{"compound": "CoGa2", "space_group": "Fddd", "method": "r²SCAN", "average Bader volume of Co [Å³]": 12.6, "average Bader volume of Ga [Å³]": 14.8}
{"compound": "MgVZn6", "space_group": "P4/mmm, #123", "method": "r²SCAN", "plasma frequency [eV]": 4.20, "root-mean-square Fermi velocity [×10⁵ m/s]": 5.97, "resistivity–mean free path product (ρλ) [×10⁻¹⁶ Ω m²]": 18.0, "lowest free-carrier plasma energy [eV]": 3.02, "max. plasma freq. [eV]": 4.68, "resistivity–mean free path product along the best axis [×10⁻¹⁶ Ω m²]": 15.0}